Within PET-OMat-S (machine-learned potential), Sc2MoO6 in I-42m is found to have a minimum optical phonon frequency ω$_{min}$ at the Γ point (imaginary modes negative) of 96.92 cm⁻¹.
Cr$_2$HfN in Immm was studied in PET-OMat-S (machine-learned potential), where its B$_0$ equals 140 GPa.